Computed values

Q: What does LDA give for Sn3Si7 (Imm2)?
A: The formation energy per atom is 0.1 eV per atom.

Q: What does r2SCAN give for MnPd2Pb (Fm-3m) (+1.2% biaxial strain in the (001) plane)?
A: The volume per atom is 17 Å3/atom.

Q: What does r2SCAN give for Sn5SiP6 (Cm) (remark: doubtful: it includes the strain energy of another functional's geometry)?
A: The mixing energy relative to SnP and SiP in the R3m structure is 19.83 meV/atom.

Q: What does MACE-MPA-0 (machine-learned potential) give for LaSc2LuO6 (P3m1)?
A: The volume per atom is 13 Å3/atom.

Task: estimate the PBEsol result for ScZnAsO (R-3m).
Answer: volume per atom 15 Å3/atom

Task: estimate the r2SCAN result for MgCd2O3 (P-3m1).
Answer: softest optical mode frequency at q = 0 (negative if unstable) 98.02 cm-1, isotropic average of the lattice thermal conductivity tensor at room temperature 6.363 W/m·K, phonon thermal conductivity perpendicular to the c-axis at room temperature 6.468 W/m·K, c-axis lattice thermal conductivity at room temperature 6.152 W/m·K and mean κ_lat of the monoisotopic crystal at room temperature 6.474 W/m·K

Q: What does TM give for Ag2CdSiSTe3 (Cm)?
A: The calculated minimum direct band gap is 0.780 eV.

Q: What does HSE06 give for Cr2AlB (P63/mmc) (+1.6% uniaxial strain along [11-20])?
A: The calculated VBM–CBM gap is 0.0 eV.

Q: What does MACE-MPA-0 (machine-learned potential) give for Zr4AgGa (I422)?
A: The GH is 21.73 GPa, the Hill-averaged Young's modulus is 60.12 GPa, the elastic modulus C11 is 106.0 GPa, the elastic modulus C12 is 90.91 GPa, the elastic modulus C13 is 68.36 GPa and the elastic modulus C33 is 108.1 GPa.

Q: What does LAK give for AgBS2 (I-42d) (-2% biaxial strain in the (001) plane)?
A: The calculated minimum direct band gap is 2.808 eV.

Q: What does RS-DDH give for Mo3S5Se (P3m1)?
A: The calculated minimum direct band gap is 1.564 eV.

Q: What does PET-OMat-S (machine-learned potential) give for SnSTe (F-43m)?
A: The formation energy per atom is -0.2 eV per atom.